The (111) facet of ZnTa<sub>2</sub>N<sub>4</sub> (Fd-3m, cubic) (terminated by half a plane of Ta, with Zn beneath, from the bulk band edges) was studied in DFT (r2SCAN), where its electron affinity equals 2.89 eV.
Within hybrid DFT (HSE06), the (101) facet of Rb<sub>2</sub>PdH<sub>4</sub> (P4<sub>2</sub>/mnm, tetragonal) (Rb-terminated, with 2 H beneath, from the bulk band edges) is found to have an electron affinity of 0.68 eV.
The (101) facet of Ba<sub>2</sub>HgS<sub>3</sub> (Pnma, orthorhombic) (Hg-terminated, with 2 S beneath, from the bulk band edges) was studied in r2SCAN+rVV10, where its electron affinity equals 3.73 eV.
Within hybrid DFT (HSE06), the (001) facet of Zr(AsO<sub>4</sub>)F (C2/m, monoclinic) (O-terminated, with As beneath, from the bulk band edges) is found to have an electron affinity of 4.86 eV.
Within hybrid DFT (HSE06), the (010) surface of CeHf3O8 (P-1) (ending in O over O and O, from the bulk band edges) is found to have an electron affinity of 4.12 eV.
The (101) facet of rutile-type NiF<sub>2</sub> (F-terminated, with Ni beneath, from the bulk band edges) was studied in hybrid DFT (HSE06), where its electron affinity equals 2.87 eV.
The (100) surface of RbMnP2O7 (P21/c) (ending in O over PO and 2 O, from the bulk band edges) was studied in r2SCAN+U, where its electron affinity equals 7.53 eV.
The (001) facet of NaPb<sub>2</sub>IO<sub>6</sub> (P2<sub>1</sub>/c, monoclinic) (Pb-terminated, with O beneath, from the bulk band edges) was studied in hybrid DFT (HSE06), where its electron affinity equals 1.93 eV.
The (-112) facet of TiSn<sub>4</sub>O<sub>10</sub> (P-1, triclinic) (terminated by 5 O, with Ti<sub>2</sub>Sn<sub>8</sub>O<sub>10</sub> beneath, from the bulk band edges) was studied in DFT (r2SCAN), where its electron affinity equals 5.52 eV.
The (11-20) facet of CaCo<sub>2</sub>F<sub>6</sub> (P-31m, trigonal) (terminated by 2 F, with F beneath, from the bulk band edges) was studied in r2SCAN+U, where its electron affinity equals 3.16 eV.
The (010) facet of orthorhombic CdP<sub>2</sub> (P-terminated, with Cd beneath, from the bulk band edges) was studied in hybrid DFT (HSE06), where its electron affinity equals 3.30 eV.
Within r2SCAN+U, the (001) facet of Sr<sub>2</sub>Ti<sub>6</sub>O<sub>13</sub> (C2/m, monoclinic) (O-terminated, with Ti (out of SrTi) and O beneath, from the bulk band edges) is found to have an electron affinity of 2.37 eV.